A neutral Pt monovacancy (V_{Pt}) (site 2 of 2) in Y4RuPt3 (space group P4/mmm, tetragonal) (32-atom supercell) was studied in vdW-DF2, where its average DOS within approximately ±0.4 eV of the Fermi level equals 0.514 states/eV per atom. C substituting for O in CdO (space group Fm-3m) (1 in 16) was studied in r2SCAN meta-GGA (remark: doubtful: the average over energy may be far from the value at the Fermi level itself, and can even change the other way), where its average DOS within approximately ±0.4 eV of the Fermi level equals 0.251 states/eV per atom. Within r2SCAN+D3(BJ)-ATM, Y2Mg3Si2 (space group P-1, triclinic) is found to have an average DOS within approximately ±0.4 eV of the Fermi level of 0.447 states/eV per atom. A neutral Se monovacancy (V_{Se}) (site 2 of 2) in Cr4SnSe8 (space group R-3m, rhombohedral) (26-atom supercell) was studied in r2SCAN meta-GGA (remark: doubtful: the cells may differ in a second way, such as a distortion that only some of them made, so their differences needn't come from the stated change), where its average DOS within approximately ±0.4 eV of the Fermi level equals 0.262 states/eV per atom and its degree of spin polarisation around E_F equals 78.32 %. Within HSE06 hybrid DFT, a neutral Mo-on-W antisite (site 2 of 3) in W7Mo5 (space group Cmmm) (24-atom cell) is found to have an average DOS within approximately ±0.4 eV of the Fermi level of 0.408 states/eV per atom. Within DFT (PBEsol), a Ca-for-Ba substitution (Ca_{Ba}) in Ba2Au3SnSb4 (space group C222, orthorhombic) (1/6 substitution) is found to have an average DOS within approximately ±0.4 eV of the Fermi level of 0.343 states/eV per atom. Within r2SCAN meta-GGA, BaPdAuGe2 (space group Cmme, orthorhombic) is found to have an average DOS within approximately ±0.4 eV of the Fermi level of 0.483 states/eV per atom. Within OFR2, an Au-for-Pd substitution (Au_{Pd}) in MnFe5PtPd (space group Amm2, orthorhombic) (1/4 substitution) is found to have an average DOS within approximately ±0.4 eV of the Fermi level of 0.754 states/eV per atom, a degree of spin polarisation around E_F of -52.17 %, a total spin moment per cell of 73.42 μ_B and a highest spin moment of any atom of 3.638 μ_B. A neutral Cu monovacancy (V_{Cu}) (site 5 of 5) in SrMgCu10 (space group Pmmm, orthorhombic) (24-atom supercell) was studied in DFT (PBEsol), where its average DOS within approximately ±0.4 eV of the Fermi level equals 0.336 states/eV per atom. Mn substituting for Fe (next to 8 Co and 4 Ni) in Fe2Co3Ni3 (space group P-4m2) (1 in 8) was studied in DFT (PBEsol), where its average DOS within approximately ±0.4 eV of the Fermi level equals 1.012 states/eV per atom, its degree of spin polarisation around E_F equals -26.94 %, its total spin moment per cell equals 46.99 μ_B and its highest spin moment of any atom equals 2.710 μ_B. IrNiSi4 (space group R-3m, rhombohedral) was studied in OFR2, where its average DOS within approximately ±0.4 eV of the Fermi level equals 0.243 states/eV per atom. Within vdW-DF-cx, TiAuAlGa (space group Pmmm, orthorhombic) is found to have an average DOS within approximately ±0.4 eV of the Fermi level of 0.495 states/eV per atom. A neutral Zr monovacancy (V_{Zr}) (3-fold site) in Zr4CuN2 (space group P21/m, monoclinic) (28-atom supercell) was studied in N12, where its average DOS within approximately ±0.4 eV of the Fermi level equals 0.599 states/eV per atom. FeCo2PtNi4 (space group P4mm, tetragonal) was studied in optPBE-vdW, where its average DOS within approximately ±0.4 eV of the Fermi level equals 1.110 states/eV per atom, its degree of spin polarisation around E_F equals -50.41 % and its highest spin moment of any atom equals 2.737 μ_B. A neutral Ag interstitial in Mg3Y3AuAgCu (space group P3) (27-atom cell) was studied in r2SCAN meta-GGA, where its average DOS within approximately ±0.4 eV of the Fermi level equals 0.672 states/eV per atom. Within optPBE-vdW, Sc2SbSe (space group C2/m, monoclinic) is found to have an average DOS within approximately ±0.4 eV of the Fermi level of 0.533 states/eV per atom. A Zr-for-Hf substitution (Zr_{Hf}) in HfNb2Mo (space group F-43m, cubic) (1/8 substitution) was studied in HSE06 hybrid DFT, where its average DOS within approximately ±0.4 eV of the Fermi level equals 1.164 states/eV per atom. Within HSE06 hybrid DFT, a neutral La monovacancy (V_{La}) in BaCaLa (space group P4/nmm, tetragonal) (24-atom supercell) is found to have an average DOS within approximately ±0.4 eV of the Fermi level of 1.145 states/eV per atom. Neutral antisite Sc on the Sr sublattice (Sc_{Sr}) (site 2 of 2) in Sr3ScTa2O9 (space group P-3m1, trigonal) (30-atom supercell) was studied in BEEF-vdW, where its average DOS within approximately ±0.4 eV of the Fermi level equals 0.189 states/eV per atom. A Hg-for-Ag substitution (Hg_{Ag}) in Sr4PtAg (space group P4/mmm, tetragonal) (1/4 substitution) was studied in EV93, where its average DOS within approximately ±0.4 eV of the Fermi level equals 0.746 states/eV per atom. Within BEEF-vdW, Fe6ZnGe (space group P4/mmm, tetragonal) is found to have an average DOS within approximately ±0.4 eV of the Fermi level of 0.631 states/eV per atom, a degree of spin polarisation around E_F of -35.19 % and a highest spin moment of any atom of 2.468 μ_B. A W-for-vanadium substitution (W_{V}) in HfVGa (space group Imma, orthorhombic) (1/12 substitution) was studied in optB88-vdW, where its average DOS within approximately ±0.4 eV of the Fermi level equals 0.893 states/eV per atom. A Pb-for-As substitution (Pb_{As}) in Nb3AsSe3 (space group P63/m, hexagonal) (1/4 substitution) was studied in r2SCAN meta-GGA, where its average DOS within approximately ±0.4 eV of the Fermi level equals 0.450 states/eV per atom. Within r2SCAN+SOC, a neutral Al monovacancy (V_{Al}) (next to 6 Al and 6 Zr) in Zr2Ta2AlC3 (space group P3m1, trigonal) (48-atom supercell) is found to have an average DOS within approximately ±0.4 eV of the Fermi level of 0.397 states/eV per atom. Ti2Co4Al3 (space group P-3m1, trigonal) was studied in HSE06 hybrid DFT, where its average DOS within approximately ±0.4 eV of the Fermi level equals 0.226 states/eV per atom, its degree of spin polarisation around E_F equals 72.01 % and its highest spin moment of any atom equals 1.659 μ_B. RuNi3Al4 (space group P4/mmm, tetragonal) was studied in HSE06 hybrid DFT, where its average DOS within approximately ±0.4 eV of the Fermi level equals 0.264 states/eV per atom. Ru8SeCl19Br4 (space group Amm2, orthorhombic) was studied in r2SCAN+D3(BJ)-ATM, where its average DOS within approximately ±0.4 eV of the Fermi level equals 0.669 states/eV per atom. A Fe-for-Pt substitution (Fe_{Pt}) (site 1 of 3) in monoclinic Pt3Si (16.7% Fe substitution) was studied in r2SCAN meta-GGA (remark: doubtful: this method may have relaxed the cell to another structure than the given one), where its average DOS within approximately ±0.4 eV of the Fermi level equals 0.476 states/eV per atom, its degree of spin polarisation around E_F equals -30.02 %, its total spin moment per cell equals 3.04 μ_B and its highest spin moment of any atom equals 3.041 μ_B. Within DFT (PBEsol), a neutral Sr vacancy (9-fold site) in Sr8PtBi5 (space group I-4) (28-atom cell) is found to have an average DOS within approximately ±0.4 eV of the Fermi level of 0.356 states/eV per atom. Within DFT (PBEsol), neutral antisite Zn on the Au sublattice (Zn_{Au}) (site 2 of 6) in SrAu10Zn2 (space group P-1, triclinic) (26-atom supercell) is found to have an average DOS within approximately ±0.4 eV of the Fermi level of 0.290 states/eV per atom. A neutral Zr monovacancy (V_{Zr}) (site 2 of 2) in Zr4C2SbAs (space group P-6m2, hexagonal) (32-atom supercell) was studied in MS0, where its average DOS within approximately ±0.4 eV of the Fermi level equals 0.415 states/eV per atom. Ti substituting for Sc (next to 3 As, 3 Ga and 2 Sc) in Sc10Ga3As3 (space group P-62m) (5% Ti) was studied in DFT-LDA (remark: doubtful: the average over energy may be far from the value at the Fermi level itself, and can even change the other way), where its average DOS within approximately ±0.4 eV of the Fermi level equals 0.824 states/eV per atom.